Computed values

Compound	Symmetry	Functional	Volume per atom [Å³ per atom]
YB	P21/m	hybrid DFT (HSE06)	18.4